Simulation summary

With r²SCAN+U, we obtain for CaMnO(BO₃) (Pnma, #62) a mean Bader basin volume (Ca) of 12.1 Å³, a mean Bader basin volume (Mn) of 7.9 Å³, a mean Bader basin volume (B) of 1.6 Å³ and a mean Bader basin volume (O) of 13.7 Å³.

Calculations on Cs3AsO3S (P21/m) with HSE06 hybrid DFT yield a computed band gap of 4.88 eV.

With r2SCAN meta-GGA, we obtain for Y₃ScGa₁₂ (P4/mmm, #123) a states at the Fermi level per eV per atom of its element (Y 4d) of 0.46, a states at the Fermi level per eV per atom of its element (Sc 3d) of 0.60, a states at the Fermi level per eV per atom of its element (Ga 4s) of 0.12 and a states at the Fermi level per eV per atom of its element (Ga 4p) of 0.27.

Calculations on Sr3CaPo4 (Cmmm) with r²SCAN+rVV10 yield a distance to the next valence band of 0.00 eV.